Simulation summary

At the TASK on r²SCAN+rVV10 geometries level, a shorted capacitor of polar (Pca21) Hf0.5Zr0.5O2 (001) on Ti-ended TiN(111) and under Ta-ended TaN(111) (8 cation planes thick, ordered alloy, rock-salt TiN and rock-salt TaN strained to fit the film, abrupt single-domain model, polarization counted from cubic fluorite, at the top electrode) (remark: the same calculation in r2SCAN+rVV10 missed its lab check; an electrode reconstructed; includes any change in the interface's bonding) shows a ferroelectric modulation of the electron barrier height (polarisation away from minus towards the electrode) of -0.89 eV.

According to PBEsol on r²SCAN+rVV10 geometries, a shorted capacitor of polar (Pca21) Hf0.5Zr0.5O2 (001) between CoAl(110) electrodes (8 cation planes thick, ordered alloy, CsCl-type CoAl strained to fit the film, abrupt single-domain model, polarization counted from cubic fluorite) (remark: the same calculation in r2SCAN+rVV10 missed its lab check; the electrode is strained by up to 6.9%; sensitive to spin; includes any change in the interface's bonding) has a ferroelectric modulation of the electron barrier height (polarisation away from minus towards the electrode) of -1.07 eV.

At the DFT-r2SCAN level, vacancy-assisted calcium migration in MoP in P-6m2, no. 187 (substituting for Mo, as a complex with a vacant Mo site) (remark: a structure wasn't relaxed in its final electronic state) shows a net Bader charge of the Ca atom in the transition state of 1.24 e, a transition-state calcium magnetic moment of 0.01 μ_B, a saddle-point relaxation volume of 15.7 Å3, a d_min(Ca-P) at the TS of 2.59 Å and a d_min(Ca-Mo) at the TS of 3.17 Å.

According to DD-PBE0 on HSE06 geometries, substitutional chromium on the zinc site in ZnO (charge +1, spin 3/2, about Cs symmetry, nucleus: Cr with 4 O at 1.88 to 1.92 Å, part of the defect and with the most spin) has an atomic spin population (Voronoi partitioning) of 2.774 electrons.

According to PBEsol+SOC + Landauer transport, O at the Σ19 (116)[1-10] symmetric tilt grain boundary in bcc W (interstitial, 3.23 solute atoms per nm²) (remark: the same calculation in r2SCAN missed its lab check on pure metals' clean boundaries; the functionals differ widely on the added resistance; may not be converged) has a solute contribution to the specific grain boundary resistance of 0.19 fΩ m², a resistance-area product of 1.61 fΩ m², a 1 − T̄ (T̄ = mean electron transmission probability) of 56.7 % and a Landauer conductance per unit cross-sectional area of 0.3515 ×10¹⁵ S/m².

At the r²SCAN+rVV10//rev-vdW-DF2 level, the surface reaction SiH2Cl2* → SiH2Cl* + Cl* over Si-terminated TaSi2(10-12) with a preadsorbed Cl density of 9.2 per nm² (in-plane cell area 1.53 nm²) (remark: the same calculation in rev-vdW-DF2 missed its lab check on clean surfaces' barriers; the layer has a lower arrangement that the search missed; the surface itself rearranges; counts from the reactant's rearranged layer; the top may be too high, as its layer is in a higher form than the reactant's; may include a further rebuilding of the surface; the layer is metastable; only an estimate, as no saddle converged; it binds differently on the clean surface) shows a ΔΔE_TS (covered − clean, each vs. gas phase) of 3.33 eV.

At the r²SCAN (VASP) level, Sb_Ga at the (111) CTB in GaP in F-43m, no. 216 (rotation twin, q = 0) shows a relaxation volume at a bulk-like site far from the fault plane of 17.7 Å3.

At the DFT-PBEsol level, layered hexagonal (held flat) AlN with Li on 8.33% of the cation sites and Hf on 16.7% of the cation sites (stress-free, one quasi-random Al36Hf8Li4N48 cell) (remark: the same calculation in HSE06 missed its lab check) shows a calculated E_gap (counting any defect levels) of 1.52 eV.

At the DFT-r2SCAN level, a defect pair of the cobalt interstitial and substitutional boron in Si (charge state 0, C_3v symmetry) shows a ⟨d(B–Si)⟩ (defect B, 4 neighbors, 64-site cell, 1 k-point) of 2.147 Å and a total spin moment m_spin of 2 μ_B.

At the HSE06-D3(BJ)//r²SCAN+rVV10 level, the etch step (*Ge)GeH(OH)2 + H2O(g) → *GeH + GeH(OH)3(g) (H2O breaking the last Ge-Ge back bond) on Ge(111):H (1 H per top Ge) (simulation cell of 1.25 nm²) (remark: its k-points omit Γ, so the gap may be too wide) shows a calculated band gap of the thin slab before the reaction step, including surface states of 1.82 eV, a highest occupied orbital energy of the initial slab on the absolute vacuum scale of -4.92 eV, a LUMO level of the slab before the etch step (E_vac = 0) of -3.10 eV, a calculated electronic gap of the thin slab model at the TS geometry, counting surface states of 1.78 eV, a calculated E_LUMO − E_HOMO of the reacted thin slab (surface states counted, any gas product removed) of 1.82 eV and a vacuum-aligned highest occupied level of the product slab, free of gaseous products of -4.87 eV.

At the DFT-PBEsol level, diffusion of the interstitial H along the coincidence interface of NiAl(110) with Ru(0001) (8:15 coincidence cell, rotation angle 30°, Ru strained by -0.2% and -2.2%) (remark: the same calculation in r2SCAN missed its lab check; an idealized interface) shows a migration energy barrier in the [001] direction of 0.49 eV, a migration energy barrier in the [1-10] direction of 0.39 eV, a minimum migration barrier over directions, relative to the bulk value of -0.17 eV and a migration barrier in the easiest direction minus the bulk's, plus the segregation energy of -0.79 eV.

At the rev-vdW-DF2 level, an ordered monolayer of the carboxylic acid C11H5F17O2 (R-COOH → RCOO* + ½ H2, R = 1H,1H,2H,2H-perfluorodecyl) on pristine (0001) facet of Co (3.17 molecules/nm², 1 per cell) (remark: not checked against measurements; uncertain by about 0.2 μB) shows an adsorption-induced change in the spin magnetic moment of the ferromagnetic slab of -0.1 μB per molecule.